DFT (PBEsol) run on WC-type MoN (space group P-6m2), (11-20) surface, 10.1 Å film (remark: doubtful: it includes the strain energy of another functional's geometry) finished: surface energy = 2.23 J/m²
PBE0@PBE run on HfZr3Se8 (space group P-3m1), nanosheet, 3 layers finished: electron affinity = 4.55 eV
WC run on NaCuO2 (space group C2/m), (010) surface, 6.9 Å film finished: electron affinity = 3.67 eV
PBE0@PBE run on rock-salt CaO, (110) surface, 6.8 Å film finished: electron affinity = 0.97 eV [experimental value: CaO (Fm-3m): electron affinity = 1 eV]
DFT-LDA run on Cd2SeTe (space group P3m1), Sb_Te defect, 1 in 9 finished: lattice constant a = 4.355 Å, lattice constant c = 7.216 Å, mean distance from the doped site to its 4 nearest neighbours = 2.688 Å, change in volume per atom = -0.297 %
r2SCAN meta-GGA run on AlInBPAs2 (space group C222_1) finished: mean electron mass = 0.16 electron masses
GFN1-xTB (tight binding) run on 1T-PtSe2 (space group P-3m1), under +1.5% of biaxial strain in the (0001) plane (remark: doubtful: it relaxed to a cell whose proportions differ from the given one's by over 8%) finished: density of states within about 0.4 eV of the Fermi level = 0.420 states/eV per atom
SevenNet-l3i5 (machine-learned potential) run on ScNbC2 (space group R-3m) finished: energy of formation = -0.63 eV per atom
r2SCAN meta-GGA run on Ga2AsI (space group Cm), nanosheet, 1 layer finished: computed smallest direct gap = 0.853 eV
DFT (PBEsol) run on TiTaRu2 (space group P4/mmm), V_Ta^× defect, 32-atom cell, from the pure elements finished: defect formation energy = 1.29 eV
r2SCAN meta-GGA run on Sn2Ge5Si (space group R3m), Si_Ge^× defect (site 2 of 5), 32-atom cell, from the pure elements finished: defect formation energy = 0.13 eV
PBE0 run on SiGe3 (space group P-4m2) finished: computed band gap = 1.46 eV
DFT (PBEsol) run on Pt2GeSi (space group Pm), Al_Ge defect (site 4 of 4), 1 in 8 (remark: doubtful: the average over energy may be far from the value at the Fermi level itself, and can even change the other way) finished: density of states within about 0.4 eV of the Fermi level = 0.242 states/eV per atom
r2SCAN+D3(BJ) run on NbMoS4 (space group Cm), sheet, 2 layers finished: mean distance to the nearest neighbour = 2.419 Å, height between the outermost atoms = 9.144 Å, mean spacing of the layers = 6.026 Å
r2SCAN meta-GGA run on HfTiO4 (space group P2/c), (010) surface, 11.2 Å film finished: ionization potential = 8.06 eV
HSE06 hybrid DFT run on HfTiS2Se2 (space group P3m1) finished: computed widest gap near the Fermi level = 0.742 eV, computed gap between filled and empty levels = 0.742 eV
PET-OMat-S (machine-learned potential) run on Al3P2As (space group Imm2), (010) surface, 11.8 Å film finished: surface energy = 0.89 J/m²
DFT (PBEsol) run on Si2CGe (space group P3m1) finished: density of states within about 0.2 eV of the Fermi level = 0.201 states/eV per atom
DFT (PBE) run on CrO2, (001) film, about 7 Å thick finished: largest spin moment on one atom = 2.714 μB
DFT (PBEsol) run on GaAlN2 (space group R3m), (11-20) surface, 6.3 Å film finished: electron affinity = 3.78 eV
DFT (PBEsol) run on InGa2Al3As3P3 (space group P1) finished: mean distance from P to its 4 nearest neighbours = 2.412 Å
r2SCAN meta-GGA run on BeCd3S2Se2 (space group P3m1) finished: lattice constant a = 4.061 Å, lattice constant c = 13.56 Å
rev-vdW-DF2 run on AgPb4O4Cl (space group P4/n), nanosheet, 2 layers finished: cleavage energy = 0.48 J/m²
r2SCAN meta-GGA run on FeOCl-type TiNI, nanosheet, 1 layer finished: electron affinity = 5.44 eV
DFT (PBE) run on NaBeAs (space group P63/mmc), (11-20) surface, 3.8 Å film finished: surface energy = 0.89 J/m²
DFT (PBE) run on YAlSi (space group Cmcm), (110) surface, 3.7 Å film finished: work function = 3.18 eV
r2SCAN meta-GGA run on TaZrCN (space group P3m1) finished: density of states within about 0.4 eV of the Fermi level = 0.570 states/eV per atom
DFT (PBEsol) run on InF3 (space group R-3c), (11-20) surface, 10.8 Å film finished: mean distance to the nearest neighbour = 2.038 Å, distance between the film's outermost nuclei = 10.97 Å, shortest distance between two atoms = 1.927 Å
DFT (PBEsol) run on Pt3PdGe2Si2 (space group Pm), neutral Ge-on-Pd antisite, 32-atom cell finished: density of states within about 0.4 eV of the Fermi level = 0.307 states/eV per atom
MACE-MPA-0+D3(BJ) (machine-learned potential) run on Sc3InN4 (space group Pmmm), V_In^× defect, 32-atom cell, from the pure elements finished: defect formation energy = 3.64 eV
DFT (PBE) run on C40 TaSi2 (space group P6222) finished: energy of formation = -0.47 eV per atom [experimental value: formation enthalpy = -27.9 kcal/mol, or -0.403 eV/atom (298 K)]
PBE+D3(BJ) run on ZB GaAs, (110) surface, 6.1 Å film finished: ionization potential = 5.01 eV [experimental value: ionisation energy = 5.5 eV (zinc blende, single crystal, (110) face, cleaved in UHV)]